the reaction Ti(Cp)* → Ti* + (Cp)* on Si-terminated C54-TiSi2(111) / harmonic transition-state theory on optB88-vdW//rev-vdW-DF2 (remark: the same calculation in rev-vdW-DF2 missed its lab check on barriers; the surface itself rearranges) / log10 kb (s⁻¹ per site, unit coverages) at 300 °C 9.8
gas-phase ion-pair formation e⁻ + SiPhCl2 → SiPhCl⁺ + Cl⁻ + e⁻ / PBE0-D3(BJ)//ωB97X-D3(BJ) (remark: not checked against measurements) / thermochemical threshold at 0 K 7.91 eV
monoclinic HfO2 (space group P21/c), interstitial H next to interstitial O, charge 0, spin 1/2, about C1 symmetry, nucleus: Hf with 8 O at 2.04 to 2.30 Å, 2.18 Å from the atom with the most spin / DD-PBE0 on HSE06 geometries (remark: this charge is never the stable one; the isotropic part lacks core polarization) / isotropic hyperfine coupling constant of ¹⁷⁷Hf -23.4 MHz / b(¹⁷⁷Hf) in A∥ = a + 2b -0.90 MHz
isolated neutral Zr–Sb atom pair, most stable electronic state found within the spin-unrestricted approach / scalar-relativistic CCSD(T) (remark: less sure, as one determinant describes the pair poorly; unlike r2SCAN's) / Nα − Nβ at R = 1.8 Å 1